Calculated properties

Q: What does r²SCAN give for MnGe2Se4 [Pnma] (temperature: 300)?
A: The share of the heat-carrying phonons' scattering that is by four-phonon collisions at 300 K by the Boltzmann equation in r2SCAN is 14.3 % and the free path beyond which half of the heat is carried at 300 K by the Boltzmann equation in r2SCAN is 11.6 nm.

Task: estimate the r²SCAN result for Ti4MoRe5 (215) [P4/mmm].
Answer: surface energy 3.3 J/m2

Q: What does r²SCAN with the coupling to phonons give for Ni3PtSi4 [P2_1/m]?
A: The Sommerfeld coefficient γ in r2SCAN is 6.59 mJ/(mol K²).

Q: What does r²SCAN+rVV10 give for 3R-tantalum(IV) sulfide?
A: The bulk modulus is 54 GPa.

Task: estimate the r²SCAN result for magnesium cyanamide (MgCN2) [R-3m].
Answer: density 2.43 g/cm³ and energy above competing phases -318 meV/atom

Q: What does G0W0@HSE06 give for silicon monotelluride (SiTe) [R3m] (start: HSE06)?
A: The least direct gap by G0W0 from HSE06 is 0.42 eV and the excess of the least direct gap over the band gap by G0W0 from HSE06 is 0.25 eV.

Q: What does Meep, on r²SCAN give for WCo3 [P-6m2]?
A: The contrast of the mask's dense lines is 92.8 % and the mask's difference in best focus between two pitches is 11.0 nm.

Task: estimate the r²SCAN result for SrGa4O7 [C2/c].
Answer: density 4.65 g/cm³, energy above competing phases 4 meV/atom and cohesive energy 5.06 eV/atom

Task: estimate the r²SCAN result for Re7Ni9 [I4/mmm].
Answer: volume 12 Å³/atom

Task: estimate the strained cells' stresses (r²SCAN+U+rVV10) result for ilmenite TiSnO3.
Answer: longitudinal modulus, as AMSET was given it 84 GPa

Task: estimate the r²SCAN result for ordered AlSb0.75As0.25 [I-42m].
Answer: computed band gap 1.4 eV

Q: What does r²SCAN give for K6Ti2O7 [P2_1/c]?
A: The magnetic moment is 0.0 μB/atom.

Q: What does r²SCAN+rVV10 give for In2GeS (112) [P-4m2]?
A: The ionization potential is 5.0 eV.

Task: estimate the r²SCAN+U result for Ca3Cr2O7 [Cmc2_1].
Answer: density 4.13 g/cm³ and energy above competing phases 34 meV/atom

Q: What does r²SCAN+rVV10 give for CdInAsS [P3m1]?
A: The density is 5.20 g/cm³, the energy above competing phases is 21 meV/atom and the cohesive energy is 3.08 eV/atom.

Task: estimate the linear response in r²SCAN result for BaPdCd2 [Cmcm].
Answer: electron-phonon coupling λ 0.40

Q: What does r²SCAN+U give for KNaMnO2 [Cccm]?
A: The formation energy is -1.7 eV/atom.

Q: What does r²SCAN give for ZnBeGe2N4 [I-4]?
A: The electronic permittivity by r2SCAN is 5.27.

Task: estimate the r²SCAN result for BaNi2P2 (103) [I4/mmm] (no spin).
Answer: surface energy 0.7 J/m2

Task: estimate the r²SCAN+rVV10 result for Ag2HgSnTe3S (010) [Cm].
Answer: surface energy 0.4 J/m2

Task: estimate the G0W0@r²SCAN, with spin-orbit coupling where it matters, at 300 K result for monoclinic lithium metatitanate.
Answer: density-of-states mass of the electrons by G0W0 3.88 mₑ

Task: estimate the GGA-PBEsol result for Zr4NiZn [I422].
Answer: phonon-limited resistivity at 300 K along the best direction 88.96 μΩ cm, ratio of the highest to the lowest resistivity by direction 1.76, phonon-limited resistivity at 77 K by Ziman's formula 24.46 μΩ cm, rise of the phonon-limited resistivity with temperature at 300 K 0.348 % per K, Drude lifetime of the electrons at 300 K 3.5 fs and plasma energy in PBEsol 3.34 eV

Task: estimate the r²SCAN result for Re2C (10-11) [R3m].
Answer: surface energy 3.0 J/m2

Q: What does r²SCAN give for Zr3SnC (100) [Pm-3m]?
A: The surface energy is 1.3 J/m2.